Calculated properties

formula; space group; case; theory; remark; surface energy [J/m2]
Li₃Au₁₃(110); Im-3m; -; r²SCAN; -; 0.97
Fe₁₁Co₅(101); P4/mmm; -; r²SCAN; -; 2.68
Fe₅B₂(11-3); C2/c; -; r²SCAN; -; 2.68
Er₂Pd₃Ga₅(011); Cmc2₁; -; r²SCAN; -; 1.34
Sc2SbTe; P63/mmc; (20-21) surface; r2SCAN+rVV10; -; 0.96
Cu₂GaBS₄(101); I-4; -; r2SCAN+rVV10; -; 0.68
Y3VO6; R-3; (21-31) surface; r²SCAN; may be polar; 1.29
Mo₅GaC₂(013); Immm; -; r²SCAN; -; 2.53
ZrNi2Si2; I4/mmm; (103) surface, no spin; r²SCAN; -; 1.81
Nb₄NiGe(321); I422; non-spin-polarized; r²SCAN; -; 2.53
Mn₂Pd₅Zn(201); Pbam; -; r²SCAN; -; 1.53
ZrMo₇(101); P4/mmm; -; PBEsol; -; 3.14
LaAl(310); Cmcm; -; r2SCAN+rVV10; -; 1.23
Ca₂InTaO₆(010); P2₁/c; -; r²SCAN; -; 1.41
Sn₅O₆(100); P2₁/c; -; r2SCAN+rVV10; -; 0.21
MnCu₈(100); I4/mmm; -; r²SCAN; -; 1.76
SrLaO₂(O₂); Cm; (11-1) surface; r²SCAN; -; 0.59
Ca2HfO4; C2/m; (11-1) surface; r²SCAN; -; 0.67
Pt₃AuBi₈(01-12); R-3; -; r²SCAN; -; 0.68
Ba₂LuSbO₆(100); Fm-3m; -; r²SCAN; -; 1.21
Li₂Cd₅O₅(011); Amm2; -; r²SCAN; -; 0.84
Dy3GaS6; Cmc21; (021) surface; r2SCAN+rVV10; -; 0.78
Ba₃CaGa₃(11-20); P6₃/mmc; -; r²SCAN; -; 0.57
Na₂PdSe₂(021); Cmc2₁; -; r²SCAN; -; 0.39